Task: estimate the DFT-r2SCAN result for tetragonal NbLaGe (#129).
Answer: formation energy -0.64 eV/atom

Task: estimate the DFT-r2SCAN result for La3Y3In2GaGe3 (C2).
Answer: formation energy -0.80 eV/atom

Task: estimate the AM05 result for tetragonal Li₂SiN₂ (#139).
Answer: formation energy -0.41 eV/atom

Task: estimate the RPA@r²SCAN result for orthorhombic W₄Si₃C (#42).
Answer: formation energy 0.21 eV/atom

Task: estimate the DFT-PBEsol result for monoclinic Ga₃Zn₃Pd₂AgSr₃ (#8) (remark: doubtful: it relaxed to a cell whose proportions differ from the given one's by over 8%).
Answer: formation energy -0.43 eV/atom

Q: What does SCAN give for rhombohedral PbSrNa₂Cl₆ (#146) (remark: doubtful: it includes the strain energy of another functional's geometry)?
A: The formation energy is -2.06 eV/atom.

Task: estimate the optB86b-vdW result for Sr2IrPtGe6 (Amm2).
Answer: formation energy -0.63 eV/atom

Q: What does DFT (LDA) give for Sb2GeTe4 (C2/m)?
A: The formation energy is -0.05 eV/atom.
Experimentally, Sb2GeTe4 (phase not stated) has a formation enthalpy of -92 kJ/mol.